According to PBEsol ΔSCF on r2SCAN+rVV10 geometries, a surface W atom (bonded to 10 W, and to N of the adsorbate; 0.1 Å above the adsorbate-free surface's top heavy atom; one of 2 alike) beside the adsorbed product of the step NH3 → NH2* + H* (NH3 dissociates at a bond to H) on uncovered (110) face of tungsten (coverage 0.88 per nm²) (remark: its lab check passed, but had no case like this; the product may have lower forms) has a W 4f7/2 binding energy (referenced to the Fermi level, calibrated to one measured line) of 31.31 eV and a binding energy offset of the tungsten 4f7/2 photoemission peak from the substrate's own peak of -0.08 eV. At the r2SCAN ΔSCF on r2SCAN+rVV10 geometries level, a W atom (in C8H19N2OW; bonded to 2 N and O, and to 2 O of the surface) of the adsorbed product of the step O-W(NtBu)2(NMe2)* + H2O → O-W(NtBu)2(OH)* + HNMe2 (earlier: W(NtBu)2(NMe2)2 binds at O-H and loses NMe2 as HNMe2) on OH-terminated m-HfO2(-111) (terminal OH: 2.3 nm⁻², bridging OH: 2.3 nm⁻²) (coverage 0.76 per nm²) (remark: its lab check passed, but had no case like this; its calibration, in a metal, may not carry over; the product may have lower forms; less sure for a transition metal in a compound) shows a W 4f7/2 core-level binding energy (CLBE, from the surface's pre-adsorption vacuum level, aligned to one measured peak) of 39.14 eV. According to r2SCAN ΔSCF on r2SCAN+rVV10 geometries, a W atom (bonded to 4 N, and to 3 N of the surface) of intact adsorbed W(NtBu)2(NMe2)2 on bare β-Si3N4(0001) (coverage 0.67 per nm²) (remark: its lab check passed, but had no case like this; the surface is metastable, as it has a lower form; partly dissociated, with a bond stretched by over 18%; its calibration, in a metal, may not carry over; less sure, as electrons probably drifted into a level that the hole pulls down; less sure for a transition metal in a compound) has a W 4f7/2 core-level binding energy (CLBE, from the surface's pre-adsorption vacuum level, aligned to one measured peak) of 40.05 eV. According to r2SCAN ΔSCF on r2SCAN+rVV10 geometries, a W atom (in Cl2H2O2W; bonded to 2 O and 2 Cl, and to 2 O of the surface) of the adsorbed product of the step O-WCl3(OH)* + H2O → O-WCl2(OH)2* + HCl (earlier: WCl5 binds at O-H and loses Cl as HCl, then H2O replaces the grafted group's Cl with OH, releasing HCl) on α-cristobalite SiO2(101) with 4.9 single silanols per nm² (coverage 0.61 per nm²) (remark: its lab check passed, but had no case like this; its calibration, in a metal, may not carry over; the product may have lower forms; about the mean of a spin-split line; less sure for a transition metal in a compound) has a W 4f7/2 core-level binding energy (CLBE, from the surface's pre-adsorption vacuum level, aligned to one measured peak) of 41.08 eV. At the HSE06 ΔSCF on r2SCAN+rVV10 geometries level, a W atom (in F5W; bonded to 5 F, and to 2 O of the surface) of the adsorbed product of the step WF6 → WF5* + F* on bare (100) face of MgO (coverage 0.71 per nm²) (remark: its lab check passed, but had no case like this; its calibration, in a metal, may not carry over; the product may have lower forms; less sure, as electrons probably drifted into a level that the hole pulls down; less sure for a transition metal in a compound) shows a W 4f7/2 core-level binding energy (CLBE, from the surface's pre-adsorption vacuum level, aligned to one measured peak) of 41.31 eV. According to LAK ΔSCF on r2SCAN geometries, a W atom (bonded to 1 O at 2.05 Å and 10 W at 2.70 to 3.21 Å; bonded to the added O; 4.4 Å into the electrode from the electrode's other outer plane) at interstitial O (3.6 Å into the electrode from the electrode's outer plane) in a stack of amorphous SiO2 between W(110) electrodes with 1.8 more O per nm² (remark: atoms' shifts narrowly missed their lab check; one small model of the interface; the stack has a lower, rebuilt form) has a W 4f7/2 BE (vs. E_F, calibrated to one measured line) of 31.43 eV and a ΔE_B(W 4f) relative to the electrode-interior average without the defect of 0.25 eV. According to HSE06 ΔSCF on r2SCAN+rVV10 geometries, a W atom (in Cl3W; bonded to 3 Cl, and to 3 O of the surface) of the adsorbed product of the step O-H* + O-WCl4* → (O)2WCl3* + HCl (earlier: WCl5 binds at O-H and loses Cl as HCl) on hydroxylated (0001) surface of α-Al2O3 with a bridging OH density of 15.3 nm⁻² (coverage 0.73 per nm²) (remark: its lab check passed, but had no case like this; its calibration, in a metal, may not carry over; the product may have lower forms; less sure, as electrons probably drifted into a level that the hole pulls down; about the mean of a spin-split line; less sure for a transition metal in a compound) has a W 4f7/2 core-level binding energy (CLBE, from the surface's pre-adsorption vacuum level, aligned to one measured peak) of 38.88 eV.